ScHgIn2 in P4/mmm
functional: BLYP
density of electronic states g(E) within roughly 0.2 eV on either side of the Fermi level: 0.404 states/eV per atom
mean carrier speed at the Fermi energy: 7.131 10⁵ m/s

Cd3PbTe4 in Pm-3m, on the lattice of Hg3PbTe4
functional: PBEsol
density of electronic states g(E) within roughly 0.2 eV on either side of the Fermi level: 0.272 states/eV per atom

Re₃Cr₂ in P4/mmm
functional: PBEsol
density of electronic states g(E) within roughly 0.2 eV on either side of the Fermi level: 1.147 states/eV per atom

Co₅In₂Ni in R3m
functional: r2SCAN
density of electronic states g(E) within roughly 0.2 eV on either side of the Fermi level: 0.773 states/eV per atom
near-EF spin polarization: -55.43 %
maximum local spin moment: 2.135 μ_B

Co2B3 in P63/mmc, on the lattice of Ru2B3
functional: r2SCAN
density of electronic states g(E) within roughly 0.2 eV on either side of the Fermi level: 0.741 states/eV per atom

PtAg₃ in Pm-3m
functional: r²SCAN+rVV10
density of electronic states g(E) within roughly 0.2 eV on either side of the Fermi level: 0.259 states/eV per atom
mean carrier speed at the Fermi energy: 9.291 10⁵ m/s

NiAg5In4 in C2/m, +2.4% biaxial strain in the (001) plane
functional: rMS-RPBEl
density of electronic states g(E) within roughly 0.2 eV on either side of the Fermi level: 0.445 states/eV per atom

Lu₄PAsSb₂ in P2/m
functional: r2SCAN
density of electronic states g(E) within roughly 0.2 eV on either side of the Fermi level: 0.121 states/eV per atom

HfPdAg in I4mm
functional: PBEsol
density of electronic states g(E) within roughly 0.2 eV on either side of the Fermi level: 0.375 states/eV per atom
mean carrier speed at the Fermi energy: 5.255 10⁵ m/s

ThCu₂Sb₂ in P-3m1
functional: TM
density of electronic states g(E) within roughly 0.2 eV on either side of the Fermi level: 0.184 states/eV per atom

ZrNbSi₂Bi₂ in P4mm
functional: HSE06
density of electronic states g(E) within roughly 0.2 eV on either side of the Fermi level: 0.230 states/eV per atom

NiCrSb₂ in P6₃/mmc
functional: SCAN
remark: not the ground state
density of electronic states g(E) within roughly 0.2 eV on either side of the Fermi level: 0.565 states/eV per atom
near-EF spin polarization: 9.87 %
maximum local spin moment: 3.750 μ_B